Calculated properties

Compound  Symmetry  Method  Result
intermetallic Ba2Pt  P42/mnm  r²SCAN  elastic modulus c11 35.2 GPa; elastic modulus c12 20.6 GPa; elastic modulus c13 19.2 GPa; elastic modulus c33 43.5 GPa; elastic modulus c44 11.7 GPa; elastic modulus c66 15.8 GPa
CsCl-type ZnLa  Pm-3m  r²SCAN  elastic modulus c11 72.7 GPa; elastic modulus c12 38.1 GPa; elastic modulus c44 37.1 GPa
NaClO4·H2O  C2/c  r²SCAN  elastic modulus c46 1.1 GPa
La3Pd4Ag2  C2/m  r²SCAN  elastic modulus c46 2.2 GPa
Y5CS5  C2/m  r²SCAN  elastic modulus c44 38.4 GPa; elastic modulus c55 64.9 GPa; elastic modulus c66 47.3 GPa; elastic modulus c15 -17.8 GPa; elastic modulus c25 3.4 GPa; elastic modulus c35 12.3 GPa
La6CoGe2S14  P3  r²SCAN  elastic modulus c11 104 GPa; elastic modulus c12 42.1 GPa; elastic modulus c13 46.2 GPa; elastic modulus c33 93.5 GPa; elastic modulus c44 36.8 GPa; elastic modulus c14 -2.4 GPa
MnRhAs (manganese rhodium arsenide)  P-62m  r²SCAN  elastic modulus c11 231 GPa; elastic modulus c12 123 GPa; elastic modulus c13 104 GPa; elastic modulus c33 203 GPa; elastic modulus c44 48.9 GPa
CaMg5S6  C2/m  r²SCAN  elastic modulus c44 50.8 GPa; elastic modulus c55 52.5 GPa; elastic modulus c66 51.1 GPa; elastic modulus c15 0.3 GPa; elastic modulus c25 -1.2 GPa; elastic modulus c35 -0.6 GPa